Calculated properties

formula, case, functional, remark, result
O vacancy decorated with 2 H near the interface of amorphous HfO₂ on amorphous SiO₂ (model no. 2), 0.3 angstroms inside the HfO₂ (amorphous) from interface 1, HSE06, one site in one model; a metastable level; includes a wider rearrangement of the stack; its depth differs with its charge; this method missed its lab check, (+2/+1) charge transition level above the VBM of amorphous HfO₂ 4.76 eV
interstitial H near the a-HfO₂/a-Al₂O₃ interface, "depth of 1.0 Å in amorphous Al₂O₃ from interface 1, 1 O neighbor(s) in charge state +1, 1 Al and 1 Hf neighbor(s) in charge state -1", HSE06, "one site in one model; a metastable level; the H stays a proton, with its electrons on the stack's own atoms; this method missed its lab check", (+1/0) charge transition level above the VBM of amorphous HfO₂ 4.98 eV; (+1/0) charge transition level below the CBM of amorphous HfO₂ 0.57 eV; (+1/0) charge transition level above the VBM of amorphous Al₂O₃ 5.09 eV; (+1/0) charge transition level below the CBM of amorphous Al₂O₃ 0.34 eV; (0/-1) charge transition level above the VBM of amorphous HfO₂ 2.48 eV; (0/-1) charge transition level below the CBM of amorphous HfO₂ 3.07 eV